First-principles data

Calculations on the vapor-phase ligand metathesis of Al(C₂H₅)₃ with Si₂H₆ giving AlH(C₂H₅)₂ and CH₃CH₂SiH₂SiH₃ with ωB97M-V//ωB97X-D3(BJ) yield a transmission coefficient κ (Eckart tunneling, highest TS, 100 °C) of 1.1, a transmission coefficient κ (Eckart tunneling, highest TS, 200 °C) of 1, a transmission coefficient κ (Eckart tunneling, highest TS, 300 °C) of 1 and a transmission coefficient κ (Eckart tunneling, highest TS, 400 °C) of 1.